Simulation summary

TASK gives an N dangling bond (backed by two Si) near the interface of Si3N4 on GaN(1-100) (in the amorphous Si₃N₄, 1.5 Å away from interface 1) (remark: one site in one model; the same calculation in HSE06 missed its lab check) a U_eff (q = 0) of 0.94 eV.
TASK predicts that H interstitial near the interfaces of Hf₀.₅Zr₀.₅O₂ on SiO₂ on Si(001) (0.6 Å into amorphous SiO₂ from interface 2, the first SiO₂/Hf₀.₅Zr₀.₅O₂ interface, bonded to 1 O at charge +1 and to 1 Hf at charge -1) (remark: one site in one model; the H stays a proton, with its electrons on the stack's own atoms; its depth differs with its charge; the same calculation in HSE06 missed its lab check) has a U_eff (q = 0) of -2.31 eV.
HSE06 predicts that an O vacancy near the interface of SiO2 on relaxed Si0.25Ge0.75(001) (0.0 Å into the amorphous SiO2 from interface 1, at a site bonded to 2 Si) (remark: one site in one model; this method missed its lab check) has a U_eff (q = -1) of -2.22 eV.
HISS predicts that interstitial oxygen near the interface of an Al₂O₃ layer on Ga-terminated GaAs(001) (0.5 Å into the GaAs from interface 2, the lower cation-terminated (001) face of GaAs against Al2O3, bonded to 1 As + 1 Ga at charge 0, bonded to 1 Al + 2 Ga at charge -2) (remark: one site in one model; its depth differs with its charge; the same calculation in HSE06 missed its lab check) has a U_eff (q = -1) of -1.46 eV.